First-principles data

Sn(NMe2)4 adsorbed on bare TiN(100), intact molecule, surface coverage 0.86 nm^-2
functional: rev-vdW-DF2
remark: at best metastable, as a reacted form is lower in r2SCAN+rVV10
d$_{min}$(N_ads-Ti_surf): 2.54 Å